DFT results

Calculations on an In atom (bonded to 6 O; to 5 O without the defect; 3.32 Å from the defect) at an O vacancy holding two H (charge 0; as two H on metals; the missing O was bonded to 3 In; nearest metals In at 2.0 Å, In at 2.1 Å, In at 2.2 Å, In at 3.3 Å and Zn at 3.3 Å) in In-Zn-O in the amorphous phase (In:Zn at. ratio 5:1) with LAK on r²SCAN geometries (remark: such values missed their lab check, which had only other elements; a learned potential made the glass) yield a quadrupole coupling C_Q of ¹¹⁵In of -108 MHz.
Calculations on interstitial H in amorphous In-Mg oxide (In:Mg = 5:1) (145-atom sample no. 1) with HSE06 (relaxed in HSE06) (remark: a learned potential made the glass; not checked against measurements; the RPA puts such levels lower in energy) yield a transition level below conduction band (+1/-1, between each charge's most stable site, counting only the hydride at -1) of -1.16 eV and a transition level below conduction band (+1/-1, between each charge's most stable site) of -0.79 eV.
Calculations on diffusion of the pair of substitutional Cu and a vacancy on Al sites along the Σ5 (310)[001] symmetric tilt grain boundary in L12 Al3Sc with r²SCAN (remark: not checked against measurements) yield a migration barrier (along [001]) of 1.30 eV, a migration barrier (along [1-30]) of 2.36 eV, a migration barrier in the easiest direction minus the bulk's of 0.15 eV and a migration barrier in the easiest direction minus the bulk's, plus the segregation energy of -1.62 eV.
Calculations on an unsupported nanowire of diameter 0.56 nm with its axis along [100], made of titanium aluminide [P4/mmm, No. 123] (hkl referred to the four-atom cell, 6 atoms/period (Al3Ti3)) with r²SCAN (remark: this method missed its lab check on elements' work functions; magnetic here, unlike the bulk, perhaps spuriously) yield a work function of 3.67 eV.
Calculations on the reaction Si3H8* → SiH3SiH2SiH2* + H* on Co/Si-terminated CoSi(100) precovered with 2.6 acac per nm² (1.56 nm² cell, acac: acetylacetonate) with r²SCAN+rVV10//rev-vdW-DF2 (remark: the same calculation in rev-vdW-DF2 missed its lab check on clean surfaces' barriers; an adsorbate has partly split; it may split as it lands; the slab's lower magnetic state isn't used) yield an activation barrier from the adsorbed reactant of 0.78 eV.
With r²SCAN, we obtain for C_N-H_i in beta-silicon nitride (N site with Si coordination number 3 and average bond distance 1.73 Å, supercell moment 0 μB for charge +2, 1 μB for charge +1, metastable atomic arrangement for charge +1) (remark: one charge is never the lowest (negative U); the pair isn't bound at some charges; one charge would lose its carrier to a band; such energies were too low in their lab check) a vertical emission energy if radiative (electron capture at charge +2) of 2.16 eV and a vertical photoionization energy (hole release from charge +2) of 2.83 eV.
Calculations on Y_Hf-Y_Hf in zircon-type hafnium orthosilicate (ground-state structure at each charge state q) with HSE06 (remark: the pair may not be bound; not checked against measurements) yield a relaxation volume (charge -2, Fermi level at the valence band top) of 18.7 Å³, a relaxation volume (charge -2, Fermi level at the conduction band bottom) of 10.8 Å³, a slope of the formation energy with tensile biaxial strain in the (001) plane (charge -2, Fermi level at the valence band top) of -349 meV/%, a slope of the formation energy with tensile strain under uniaxial stress along [100] (charge -2, Fermi level at the valence band top, minimum over orientations) of -167 meV/% and a slope of the formation energy with tensile strain under uniaxial stress along [100] (charge -2, Fermi level at the valence band top, maximum over orientations) of -165 meV/%.
Calculations on a 4-atom titanium nucleus on the clean AlN(10-10) surface (minimum-energy configuration found, non-reacted with the surface) with r²SCAN+rVV10 (remark: this method missed its lab check; the intact adatom is only metastable; the flat form isn't level) yield a binding energy per atom against isolated adatoms (positive if bound) of 0.40 eV and an energy to detach one atom as an isolated adatom of 0.72 eV.
With HSE06, we obtain for the S-substituted N dangling bond (three Ga back-bonds) near the SiO2/polar GaN interface (1.1 Å deep in GaN, interface 2, N-face (000-1) GaN/SiO2) (remark: one site in one model; shallow levels aren't counted; the defect moves or rebonds away from this site) a stable charge with the Fermi level at the VBM of GaN of 2 e and a stable charge with the Fermi level at the CBM of GaN of 0.00 e.
With PBEsol, we obtain for atomic chlorine adsorbed on the (110) surface of nickel monoaluminide [Pm-3m, No. 221] (Cl at the step of the unreconstructed (5 4 -1) vicinal (step line [1-11], 10.5 Å terraces, 9.9 Å of step per Cl), neighbours 1 edge Al and 1 edge Ni) (remark: not checked against measurements) an energy relative to its best terrace site (the lower of its 2 distinct values) of -0.63 eV and an energy relative to its best terrace site (the higher of its 2 distinct values) of -0.50 eV.
Calculations on the reaction O-Zr(C5H5)(NMe2)2* + O3 → O-Zr(C5H5)(NMe2)(NMeCH2-OOOH)* (oxidant's insertion; following O-H* + ZrCp(NMe2)3 → O-Zr(C5H5)(NMe2)2* + HNMe2; the grafted Zr is bonded to two O of the surface) on hydroxylated monoclinic ZrO2(-111), with 4.5 bridging OH per nm² (1.33 nm² cell) with rev-vdW-DF2//r²SCAN+rVV10 (remark: not checked against measurements; an electron probably moves on adsorption; the surface has already gained unpaired spins) yield an adsorption energy before reaction (negative if bound) of -1.03 eV.
Calculations on Zr segregated at the Σ5 (310)[001] symmetric tilt grain boundary in fcc Al (one segregated atom for every 1.01 nm² of boundary) with r²SCAN (remark: only its sign was checked against measurements; may depend on the cell's size) yield a Rice-Wang change in the work of separation per solute atom (negative if embrittling) (solute left where the cleavage finds it) of 1.28 eV and a change in the work of separation per area (solute left where the cleavage finds it) of 0.20 J/m².